an orthorhombic K₂PdAs₂(1 1 0) slab (Cmcm) was studied in RPBE, where its RPBE E_ads(CO₂, molecular) equals -0.54 eV.